gas-phase reaction of NbI5 with (CH3)2NNH2 to form Nb(CH3N(CH3)NH)I4 by proton transfer and HI elimination | transition-state theory with Eckart tunneling on ωB97M-V//ωB97X-D3(BJ) (remark: this method missed its lab check on rates; part of the path wasn't followed, so the barrier may be higher; overstated, as the saddle lies below the reactants) | log10 of the ratio of reaction rate to collision rate at 100 °C in the high-pressure limit: -5.9 | log10 of the ratio of reaction rate to collision rate at 200 °C in the high-pressure limit: -6.1 | log10 of the ratio of reaction rate to collision rate at 300 °C in the high-pressure limit: -6.3 | log10 of the ratio of reaction rate to collision rate at 400 °C in the high-pressure limit: -6.3
the gas-phase abstraction W(CH3)6 + H → W(CH2)(CH3)5 + H2 | transition-state theory with Eckart tunneling on ωB97M-V//ωB97X-D3(BJ) (remark: not checked against measurements) | log10 of the ratio of reaction rate to collision rate at 100 °C in the high-pressure limit: -4.9 | log10 of the ratio of reaction rate to collision rate at 200 °C in the high-pressure limit: -4.4 | log10 of the ratio of reaction rate to collision rate at 300 °C in the high-pressure limit: -3.9 | log10 of the ratio of reaction rate to collision rate at 400 °C in the high-pressure limit: -3.6
gas-phase abstraction Ru(cymene)(tmm) + F → Ru(cyclo[C(C(CH3)2)CHCHC(CH3)CHCH])(tmm) + HF, cymene: p-cymene, tmm: trimethylenemethane | transition-state theory with Eckart tunneling on ωB97M-V//ωB97X-D3(BJ) (remark: not checked against measurements; in ωB97M-V at 300 °C it's limited by collisions, so only an upper bound; overstated, as the saddle lies below the reactants) | log10 of the ratio of reaction rate to collision rate at 100 °C in the high-pressure limit: 0.0 | log10 of the ratio of reaction rate to collision rate at 200 °C in the high-pressure limit: 0.0 | log10 of the ratio of reaction rate to collision rate at 300 °C in the high-pressure limit: 0.0 | log10 of the ratio of reaction rate to collision rate at 400 °C in the high-pressure limit: 0.0
gas-phase oxidative addition WCp2 + HBr → WHCp2Br | transition-state theory with Eckart tunneling on ωB97M-V//ωB97X-D3(BJ) (remark: this method missed its lab check on rates; needs a change of spin, so may be far slower; may be far slower at low pressure; a path in another spin may be far faster; strong spin-orbit coupling is left out) | log10(k∞/k_coll) at 100 °C on the singlet surface: -8.2 | log10(k∞/k_coll) at 200 °C on the singlet surface: -7.4 | log10(k∞/k_coll) at 300 °C on the singlet surface: -6.8 | log10(k∞/k_coll) at 400 °C on the singlet surface: -6.4
gas-phase protolysis Cu(hfac)(cod) + HI → Cu(cod)I + Hhfac, Hhfac: hexafluoroacetylacetone (enol), cod: 1,5-cyclooctadiene, hfac: hexafluoroacetylacetonate | transition-state theory with Eckart tunneling on ωB97M-V//ωB97X-D3(BJ) (remark: this method missed its lab check on rates) | log10 of the ratio of reaction rate to collision rate at 100 °C in the high-pressure limit: -5.7 | log10 of the ratio of reaction rate to collision rate at 200 °C in the high-pressure limit: -5.4 | log10 of the ratio of reaction rate to collision rate at 300 °C in the high-pressure limit: -5.2 | log10 of the ratio of reaction rate to collision rate at 400 °C in the high-pressure limit: -5.1
gas-phase reaction Hf(CH3O)(MeCp)2(CH3) + HOSiH2OSiH2OH → Hf(OSiH2OSiH2OH)(MeCp)2(CH3) + CH3OH, path: proton relay through the neighboring OH; second reactant: a molecular model of a pair of neighbouring silanols; surface modeled: silica | transition-state theory with Eckart tunneling on ωB97M-V//ωB97X-D3(BJ) (remark: not checked against measurements; the direct proton transfer may be lower; overstated, as the saddle lies below the reactants) | log10 of the ratio of reaction rate to collision rate at 100 °C in the high-pressure limit: -8.7 | log10 of the ratio of reaction rate to collision rate at 200 °C in the high-pressure limit: -8.9 | log10 of the ratio of reaction rate to collision rate at 300 °C in the high-pressure limit: -9.0 | log10 of the ratio of reaction rate to collision rate at 400 °C in the high-pressure limit: -9.0
gas-phase ligand exchange Rh(Me-amd)(CO)2 + SiH3N(CH3)2 → Rh(N(CH3)2)(CO)2 + SiH3N(C(CH3)(NCH3))(CH3), Me-amd: N,N'-dimethylacetamidinate | transition-state theory with Eckart tunneling on ωB97M-V//ωB97X-D3(BJ) (remark: not checked against measurements; in ωB97M-V at 300 °C it's limited by the products' separation, so only an upper bound) | log10 of the ratio of reaction rate to collision rate at 100 °C in the high-pressure limit: -16.2 | log10 of the ratio of reaction rate to collision rate at 200 °C in the high-pressure limit: -12.7 | log10 of the ratio of reaction rate to collision rate at 300 °C in the high-pressure limit: -10.5 | log10 of the ratio of reaction rate to collision rate at 400 °C in the high-pressure limit: -9.1
the gas-phase protolysis PtCl2(CO)2 + CH3CH2OH → Pt(CH3CH2O)Cl(CO)2 + HCl | transition-state theory with Eckart tunneling on ωB97M-V//ωB97X-D3(BJ) (remark: this method missed its lab check on rates) | log10 of the ratio of reaction rate to collision rate at 100 °C in the high-pressure limit: -17.3 | log10 of the ratio of reaction rate to collision rate at 200 °C in the high-pressure limit: -14.9 | log10 of the ratio of reaction rate to collision rate at 300 °C in the high-pressure limit: -13.3 | log10 of the ratio of reaction rate to collision rate at 400 °C in the high-pressure limit: -12.2